First-principles data

GGA-PBEsol gives Cs2O8IBr in I-4m2 a CsO4Br–CsO4I mixing energy (I41/amd endmembers as reference) of 1.025 meV/atom.